Simulation summary

HSE06 hybrid DFT predicts that Cd1 Lu2 O6 Si1 (R-3, No. 148) has a ρ_calc of 8.443 g cm⁻³, an average distance from each atom to its closest neighbor of 1.924 angstrom, a length of lattice vector a of 5.537 angstrom, a c of 13.03 angstrom and an average Lu-site bond length (3 nearest neighbors) of 2.179 angstrom.

DFT (PBEsol) predicts that LaSn2 (P-3m1) has a ρ_calc of 7.176 g cm⁻³, an average distance from each atom to its closest neighbor of 3.043 angstrom, a length of lattice vector a of 4.891 angstrom, a c of 4.204 angstrom and an average La-site bond length (6 nearest neighbors) of 3.338 angstrom.

r2SCAN meta-GGA gives Al1 Ga1 Se4 Sr1 (Ama2, No. 40) a ρ_calc of 4.371 g cm⁻³, an average distance from each atom to its closest neighbor of 2.520 angstrom, a length of lattice vector a of 11.05 angstrom, a cell parameter along the b axis of 11.01 angstrom, a c of 6.251 angstrom and an average Sr-site bond length (8 nearest neighbors) of 3.279 angstrom.

r²SCAN+rVV10 predicts that Hf2ZrSnS8 (C2/m) has a ρ_calc of 4.995 g cm⁻³, an average distance from each atom to its closest neighbor of 2.552 angstrom, a length of lattice vector a of 11.81 angstrom, a cell parameter along the b axis of 7.311 angstrom, a c of 8.662 angstrom and a β angle of the conventional unit cell of 133.0 °.

r2SCAN meta-GGA gives Be3 Mg1 Se1 Te3 (R3m, No. 160) a ρ_calc of 4.489 g cm⁻³, an average distance from each atom to its closest neighbor of 2.413 angstrom, a length of lattice vector a of 4.031 angstrom, a c of 40.46 angstrom and an average Mg-site bond length (4 nearest neighbors) of 2.700 angstrom.

r2SCAN meta-GGA predicts that C2 N2 Nb1 V3 (Pmm2, No. 25) has a ρ_calc of 6.513 g cm⁻³, an average distance from each atom to its closest neighbor of 2.106 angstrom, a length of lattice vector a of 2.703 angstrom, a cell parameter along the b axis of 2.850 angstrom, a c of 9.856 angstrom and an average V-site bond length (6 nearest neighbors) of 2.107 angstrom.

HSE06 hybrid DFT predicts that Ag2 Bi1 Sb1 Se4 (P2/m, No. 10) has a ρ_calc of 7.334 g cm⁻³, an average distance from each atom to its closest neighbor of 2.879 angstrom, a length of lattice vector a of 7.021 angstrom, a cell parameter along the b axis of 4.133 angstrom, a c of 7.145 angstrom and a β angle of the conventional unit cell of 109.6 °.

r2SCAN meta-GGA gives Cu2HgSiSe2Te2 (Fmm2) a ρ_calc of 6.314 g cm⁻³, an average distance from each atom to its closest neighbor of 2.460 angstrom, a length of lattice vector a of 8.437 angstrom, a cell parameter along the b axis of 8.489 angstrom, a c of 11.29 angstrom and an average Hg-site bond length (4 nearest neighbors) of 2.789 angstrom.

r2SCAN meta-GGA predicts that Zn3N2 (zinc nitride) (P63/mmc, No. 194) has a ρ_calc of 6.397 g cm⁻³, an average distance from each atom to its closest neighbor of 2.020 angstrom, a length of lattice vector a of 3.366 angstrom, a c of 11.86 angstrom and an average distance from the Zn site to the atoms in its nearest-neighbour shell of 2.076 angstrom. As measured, Zn3N2 (cubic, Ia-3) has a density of 6.22 g/cm³ (298 K).

r2SCAN meta-GGA gives C1 Ge2 Pb5 (I-42m, No. 121) a ρ_calc of 8.214 g cm⁻³, an average distance from each atom to its closest neighbor of 2.525 angstrom, a length of lattice vector a of 6.331 angstrom, a c of 12.04 angstrom and an average distance from Pb to the nearest atom of 2.466 angstrom.

HSE06 hybrid DFT predicts that Zn2PbSeS3 (Cm) has a ρ_calc of 4.999 g cm⁻³, an average distance from each atom to its closest neighbor of 2.393 angstrom, a length of lattice vector a of 7.771 angstrom, a cell parameter along the b axis of 7.859 angstrom, a c of 6.748 angstrom and a β angle of the conventional unit cell of 124.2 °.

r2SCAN meta-GGA gives Sc2GaAl2N5 (R-3m) a ρ_calc of 4.840 g cm⁻³, an average distance from each atom to its closest neighbor of 2.118 angstrom, a length of lattice vector a of 3.021 angstrom, a c of 36.94 angstrom and an average Ga-site bond length (6 nearest neighbors) of 2.135 angstrom.

r2SCAN meta-GGA predicts that Ga3 Sr2 Zn1 (Pmm2, No. 25) has a ρ_calc of 4.845 g cm⁻³, an average distance from each atom to its closest neighbor of 2.813 angstrom, a length of lattice vector a of 4.321 angstrom, a cell parameter along the b axis of 4.735 angstrom, a c of 7.534 angstrom and an average Zn-site bond length (3 nearest neighbors) of 2.504 angstrom.

r2SCAN meta-GGA gives Pb2 S3 Se1 Zn2 (R3m, No. 160) a ρ_calc of 5.537 g cm⁻³, an average distance from each atom to its closest neighbor of 2.526 angstrom, a length of lattice vector a of 3.984 angstrom, a c of 47.16 angstrom and an average Pb-site bond length (4 nearest neighbors) of 2.856 angstrom.

r2SCAN meta-GGA gives Cd1 Hg1 Se1 Te3 Zn2 (Cm, No. 8) a ρ_calc of 6.214 g cm⁻³, an average distance from each atom to its closest neighbor of 2.614 angstrom, a length of lattice vector a of 8.787 angstrom, a cell parameter along the b axis of 8.752 angstrom, a c of 6.293 angstrom and a β angle of the conventional unit cell of 90.24 °.

r2SCAN meta-GGA gives Zn8S3SeTe4 (P3m1) a ρ_calc of 5.144 g cm⁻³, an average distance from each atom to its closest neighbor of 2.440 angstrom, a length of lattice vector a of 4.093 angstrom, a c of 26.90 angstrom and an average Zn-site bond length (4 nearest neighbors) of 2.516 angstrom.

r2SCAN meta-GGA predicts that As2 N1 Sr4 (I4/mmm, No. 139) has a ρ_calc of 4.318 g cm⁻³, an average distance from each atom to its closest neighbor of 2.743 angstrom, a length of lattice vector a of 4.943 angstrom, a c of 16.19 angstrom and an average As-site bond length (9 nearest neighbors) of 3.393 angstrom.

r2SCAN meta-GGA gives MgHfO3 (R-3) a ρ_calc of 7.266 g cm⁻³, an average distance from each atom to its closest neighbor of 2.033 angstrom, a length of lattice vector a of 5.303 angstrom, a c of 14.12 angstrom and an average Mg-site bond length (6 nearest neighbors) of 2.135 angstrom.

r2SCAN meta-GGA gives TaSi5C6 (P3m1) a ρ_calc of 4.944 g cm⁻³, an average distance from each atom to its closest neighbor of 1.908 angstrom, a length of lattice vector a of 3.127 angstrom, a c of 15.60 angstrom and an average Ta-site bond length (4 nearest neighbors) of 2.064 angstrom.

r2SCAN meta-GGA gives Mg2 O8 Zr3 (C2/m, No. 12) a ρ_calc of 4.444 g cm⁻³, an average distance from each atom to its closest neighbor of 2.058 angstrom, a length of lattice vector a of 9.978 angstrom, a cell parameter along the b axis of 6.271 angstrom, a c of 5.467 angstrom and a β angle of the conventional unit cell of 100.4 °.

r2SCAN meta-GGA predicts that Ag2 Al1 In1 Pt2 Ti2 (P-4m2, No. 115) has a ρ_calc of 10.70 g cm⁻³, an average distance from each atom to its closest neighbor of 2.726 angstrom, a length of lattice vector a of 4.418 angstrom, a c of 6.710 angstrom and an average Ag-site bond length (13 nearest neighbors) of 2.909 angstrom.

HSE06 hybrid DFT gives Ba1 F8 Pb1 Ra2 (P4/mmm, No. 123) a ρ_calc of 6.487 g cm⁻³, an average distance from each atom to its closest neighbor of 2.653 angstrom, a length of lattice vector a of 6.229 angstrom, a c of 6.257 angstrom, a mean Ra–neighbor distance (8 nearest neighbors) of 2.743 angstrom and a mean Pb–neighbor distance (8 nearest neighbors) of 2.629 angstrom.

r2SCAN meta-GGA gives Ba3 O6 Tl2 (I4/mmm, No. 139) a ρ_calc of 7.503 g cm⁻³, an average distance from each atom to its closest neighbor of 2.300 angstrom, a length of lattice vector a of 4.343 angstrom, a c of 21.51 angstrom and an average Tl-site bond length (5 nearest neighbors) of 2.199 angstrom.

r2SCAN meta-GGA predicts that O3 Pt4 S1 (I-42m, No. 121) has a ρ_calc of 12.55 g cm⁻³, an average distance from each atom to its closest neighbor of 2.109 angstrom, a length of lattice vector a of 4.521 angstrom, a c of 11.14 angstrom, a mean S–neighbor distance (4 nearest neighbors) of 2.166 angstrom and a mean O–neighbor distance (4 nearest neighbors) of 2.105 angstrom.